Formula	Symmetry	Case	Functional	Remark	Result
single W atom on defective monolayer h-BN (divacancy, free-standing)	-	TS for passing through the sheet	r2SCAN+rVV10	-	energy cost of deforming the sheet 2.19 eV
tetragonal GeO2	-	Cu substituting for Ge, charge -1, spin 1, about D2h symmetry, nucleus: O with 2 Ge at 1.84 Å and 1 Cu at 1.96 Å, 1.96 Å from the atom with the most spin, mean of 2 alike	DFT-HSE06	-	principal component of A(¹⁷O) with the smallest absolute value -32.4 MHz; principal component of A(¹⁷O) with the second-largest magnitude -32.9 MHz; principal component of A(¹⁷O) with the largest absolute value -62.7 MHz; A_iso^core(¹⁷O) 7.31 MHz
an extra Zn atom in amorphous Si4O5N2	-	Fermi level at mid-gap	DFT-r2SCAN	not checked against measurements; a learned potential made the glass; no lower charge was tried	thermodynamically stable charge state 0.00 e
gaseous hafnium tetrafluoride (HfF4)	-	Hf atom (bonded to 4 F), isolated gas-phase molecule	r2SCAN ΔSCF on r2SCAN+rVV10 geometries	its lab check passed, but lacked some of these elements; its calibration, in a metal, may not carry over; less sure for a transition metal in a compound	Hf 4f7/2 BE (vs. E_vac, one-point calibration to experiment) 25.21 eV
amorphous In-Ga-Zn oxide (In:Ga:Zn = 3:1:2)	-	In atom (bonded to 5 O; to 6 O without the defect; 2.45 Å from the defect) at an O vacancy (charge +2; the missing O was bonded to 3 In and 1 Ga; nearest metals Ga at 2.2 Å, In at 2.3 Å, In at 2.4 Å, In at 2.5 Å and Zn at 3.2 Å)	LAK on r2SCAN geometries	such values missed their lab check, which had only other elements; a learned potential made the glass	QCC C_Q for In-115 160 MHz
surface decomposition of MoOCl2* to MoCl2* + O* on the Si termination of Mo3Si(110)	-	-	harmonic transition-state theory on r2SCAN+rVV10//rev-vdW-DF2	the same calculation in rev-vdW-DF2 missed its lab check on barriers	log10 k_f(200 °C) in s⁻¹ 8.9; log10 k_f(300 °C) in s⁻¹ 9.6; log10 k_f(400 °C) in s⁻¹ 10.0; log10 of the reverse rate constant in s⁻¹ at 300 °C, per site at unit coverages 10.2
Ir	Fm-3m	N trapped at a vacancy, vacancies in equilibrium, under 1 bar each of NH3 and H2, if no compound forms	DFT-r2SCAN	not checked against measurements	base-10 logarithm of the solid solubility of nitrogen at 100 °C in atoms per matrix atom -57.8; base-10 logarithm of the solid solubility of nitrogen at 400 °C in atoms per matrix atom -31.1; base-10 logarithm of the solid solubility of nitrogen at 800 °C in atoms per matrix atom -18.5
CoSi	P213	slip on (001) with slip vector [100], interlayer distance across the slip plane: 1.28 Å	RPBE on r2SCAN geometries	not checked against measurements	unstable stacking energy, atoms relaxed only perpendicular to the fault plane 2017 mJ/m²
Os	P63/mmc	freestanding 0.69-nm-thick (11-20)-oriented thin film, 5-layer slab	DFT-r2SCAN	-	geometry-optimised interlayer separation (layers 1 and 2 from the top) 1.225 Å; geometry-optimised interlayer separation (layers 2 and 3 from the top) 1.380 Å; geometry-optimised interlayer separation (layers 3 and 4 from the top) 1.380 Å
InGaZnO4 in non-crystalline form	-	reaction Ga-O + H2 → Ga-H + H-O of one molecule with one Ga-O bond, at one 1.89 Å bond picked for a low transition state, with the attacked Ga bonded to 5 O, and the leaving O to 2 Ga and 1 Zn at angles of 96° and 149° to the bond, in the product	r2SCAN+rVV10	a learned potential made the glass; other bonds change too; reducing the cations instead may be far more favourable; the attacked bond doesn't fully break	Bader charge on Ga at the site of attack 1.92 e; Bader effective charge of the departing O atom -1.33 e; Bader charge on the attacking H atom of the molecule -0.45 e; partial charge (Bader) on the transferred H 0.65 e
gaseous SiH2Br2	-	10 Pa in N2 carrier gas at 100 Pa	unimolecular rate theory on ωB97M(2)//PBE0-D3(BJ)	the same calculation in ωB97M-V missed its lab check on main-group rates	log10 of the total unimolecular decomposition rate constant in s⁻¹ at 100 °C, one-step channels -25.2; log10 of the total unimolecular decomposition rate constant in s⁻¹ at 200 °C, one-step channels -17.0; log10 of the total unimolecular decomposition rate constant in s⁻¹ at 300 °C, one-step channels -11.8; log10 of the total unimolecular decomposition rate constant in s⁻¹ at 400 °C, one-step channels -8.2; T(k_tot = 0.01 s⁻¹) for one-step unimolecular decomposition 705 °C
the gas-phase reaction Ga(MeCp)3 → Ga(MeCp)2 + MeCp	-	-	a collision-limit estimate on CCSD(T)//PBE0-D3(BJ)	not checked against measurements	common logarithm of an upper bound on the high-pressure-limit rate constant in s⁻¹ at 200 °C -6.5; common logarithm of an upper bound on the high-pressure-limit rate constant in s⁻¹ at 300 °C -1.7; common logarithm of an upper bound on the high-pressure-limit rate constant in s⁻¹ at 400 °C 1.7